With DFT (r2SCAN), we obtain for In$_{5}$Bi (#155) a ρ$_{calc}$ of 7.80 g/cm3.
With r²SCAN+rVV10 shifted to the HSE06 gap, we obtain for S (elemental sulfur) (#19) a n (E ∥ a, λ = 589 nm) of 2.64, a RI at 589 nm (along b) of 2.56 and a refractive index along the c axis at 589 nm of 2.26. In experiments on S (amorphous), the refractive index is 1.998 (at 589 nm, 298 K). In experiments on S (orthorhombic, Fddd), the refractive index is 2.04 (at 589 nm).
Calculations on PbSnO3 (Fd-3m) with DFT (r2SCAN) yield a real part of the dielectric function at 633 nm of 4.5 and an absorptive part ε$_{2}$ of the complex permittivity for 633 nm light of 1.7.
With DFT (r2SCAN), we obtain for MgZn$_{4}$Bi (#216) a zinc 3d density of states at the Fermi energy per eV per zinc atom of 0.008, a bismuth 6s density of states at the Fermi energy per eV per bismuth atom of 0.008 and a bismuth 6p density of states at the Fermi energy per eV per bismuth atom of 0.34.
Calculations on NbIrSe$_{4}$ (#8) with r²SCAN+rVV10 yield an elastic stiffness C46 of -14.7 GPa.
With DFT (r2SCAN), we obtain for Pd$_{4}$SnSe$_{8}$ (#216) a shear modulus of elasticity of 11.3 GPa, an E of 31.4 GPa, a lateral contraction ratio ν of 0.39, a ρ$_{calc}$ of 6.26 g/cm3, a bulk modulus of 46.5 GPa and an A^U of 2.2.
With DFT (r2SCAN), we obtain for Co$_{4}$Pd$_{2}$Pt (#65) a mean atomic volume of 13.0 A^3/atom.
With r²SCAN with spin–orbit coupling, we obtain for K$_{2}$CuTaS$_{4}$ (#70) a band gap E$_{g}$ including spin-orbit coupling (r2SCAN) of 2.56 eV.
Calculations on Ba4Co2Se4I5 (I4/m) with r²SCAN+rVV10 yield a net spin magnetisation including spin-orbit coupling of 1.00 μB per formula unit.
Calculations on FrTiTe$_{2}$ (#15) with r²SCAN+rVV10 yield an average Bader volume of Fr of 46.3 Å3, an average Bader volume of Ti of 13.6 Å3 and an average Bader volume of Te of 53.9 Å3.
Calculations on C8H16HgN6S2 (C2/c) with r²SCAN+rVV10 shifted to the HSE06 gap yield a RI at 589 nm (along b) of 1.68, an index of refraction at 589 nm for light polarized perpendicular to the ab-plane of 1.75 and a n (E ∥ a, λ = 589 nm) of 1.87.
Calculations on Mn$_{2}$SnV$_{3}$(PO$_{4}$)$_{6}$ (#1) with r²SCAN+U shifted to the HSE06 gap yield a refractive index (589 nm, 46° from c) of 1.49, a refractive index (589 nm, 44° from c) of 1.64 and a refractive index n at 33° from [010] (λ = 589 nm) of 1.82.
With DFT (r2SCAN), we obtain for Zr$_{3}$Pd$_{2}$Zn$_{7}$ (#166) an average Bader volume of Zr of 16.8 Å3, an average Bader volume of Pd of 18.7 Å3 and an average Bader volume of Zn of 15.2 Å3.
Calculations on Rb3Ag2RhCl9 (P-3m1) with r²SCAN+rVV10 yield an average Bader volume of Rb of 27.4 Å3, an average Bader volume of Ag of 16.2 Å3, an average Bader volume of Rh of 13.5 Å3 and an average Bader volume of Cl of 27.7 Å3.
With DFT (r2SCAN), we obtain for CaCu$_{6}$In$_{6}$ (#71) an average Bader volume of Ca of 13.7 Å3, an average Bader volume of Cu of 14.9 Å3 and an average Bader volume of In of 20.8 Å3.
With hybrid DFT (HSE06), we obtain for RbYSe2 (P63/mmc) a theoretical E$_{g}$^dir of 3.62 eV, a theoretical electronic band gap E$_{g}$ with SOC included of 2.67 eV and a theoretical smallest direct gap including spin–orbit coupling (SOC) of 3.52 eV.
With r²SCAN+rVV10, we obtain for LiBa$_{2}$Ag$_{3}$Sb$_{4}$ (#115) a free-carrier plasma energy without interband screening of 4.18 eV, an unscreened plasma energy (minimum over polarisation directions) of 1.50 eV, a lowest plasmon energy ħω_pl of 11.41 eV, an absorptance averaged over the solar spectrum in the opaque limit of 52 %, a daylight transmittance of a 10 nm film of 41 % and a spectral width of the hyperbolic regime of 0.81 eV.
With r²SCAN+rVV10 shifted to the HSE06 gap, we obtain for C$_{18}$H$_{21}$N (#2) a refractive index n (λ → ∞) of 1.71, an electronic part of the relative permittivity (ε$_{el}$) of 2.92, a refractive index at 589 nm of 1.74, a static electronic birefringence of 0.114, a birefringence Δn at 589 nm of 0.130 and a ν$_{d}$ of 37.
Calculations on Sc$_{3}$MgC (#221) with DFT (r2SCAN) yield a μ_Sc of 0.10 μB, a μ_Mg of 0.15 μB and a μ_C of -0.04 μB.
With DFT (r2SCAN), we obtain for La3Ga3Ge (Imm2) an elastic stiffness C44 of 36.7 GPa, an elastic stiffness C55 of 37.4 GPa and an elastic stiffness C66 of 50.7 GPa.
With hybrid DFT (HSE06), we obtain for In$_{3}$CrS$_{6}$ (#146) a theoretical energy gap of 2.24 eV.
Calculations on Ca$_{2}$Rh$_{5}$AgB$_{2}$ (#127) with DFT (r2SCAN) yield a free-carrier plasma frequency of 4.32 eV, an RMS Fermi velocity of 5.15 ×10⁵ m/s, a figure of merit ρ$_{0λ}$ of 14.2 ×10⁻¹⁶ Ω m², an ω$_{p}$,min of 2.87 eV, a largest intraband plasma frequency of 6.28 eV and a resistivity × MFP along the best axis of 7.10 ×10⁻¹⁶ Ω m².
Calculations on Zr4Pd2In5 (P2/m) with DFT (r2SCAN) (remark: metallic, and in good metals electrons carry most of the heat) yield a B/G ratio of 2.02, a longitudinal elastic wave velocity (v$_{l}$) of 4.48 km/s, a sound velocity v$_{T}$ (shear mode) of 2.44 km/s, an average elastic wave velocity v$_{m}$ of 2.73 km/s, a Debye temperature (Θ$_{D}$) of 294 K and a minimum lattice thermal conductivity κ$_{min}$ of 0.68 W/(m K).
Calculations on Hf$_{4}$InAlN$_{2}$ (#187) with DFT (r2SCAN) yield an interband ε$_{2}$ averaged over 800–2500 nm of 23.